Simulation summary

- zincblende SiGe, Cu dopant on a Si site, an ordered alloy, charge -2, spin 1/2, about Cs symmetry, nucleus: Ge with 1 Cu at 2.36 Å and 3 Si at 2.38 to 2.41 Å, with the most spin: r2SCAN on HSE06 geometries (remark: the isotropic part lacks core polarization) ⁷³Ge Fermi contact hyperfine interaction -80.0 MHz, uniaxial part (A∥ − A_iso)/2 of the Ge-73 hyperfine tensor -9.47 MHz
- diamond-cubic Ge (space group Fd-3m), vacancy of Ge, at the measured lattice, charge -3, spin 1/2, about C1 symmetry, nucleus: Ge with 4 Ge at 2.45 to 2.48 Å, 7.53 Å from the atom with the most spin: r2SCAN on HSE06 geometries (remark: probably depends on the cell's size; sensitive to the k-mesh; the isotropic part lacks core polarization) ⁷³Ge Fermi contact hyperfine interaction -8.74 MHz, uniaxial part (A∥ − A_iso)/2 of the Ge-73 hyperfine tensor -1.88 MHz